Calculated properties

Q: What does DD-PBE0 give for the Cl_O defect in a-In-Ga-Zn-O with a cation ratio of In:Ga:Zn = 10:1:1 (O site, d(O–Ga) = 1.86, 1.87 Å and d(O–Zn) = 1.97 Å in the pristine structure, EF = E_CBM, chemical potentials from ½Cl2 and ½O2) (remark: a learned potential made the glass; not checked against measurements; one site in one model)?
A: The E^f (q = +1) is 0.95 eV.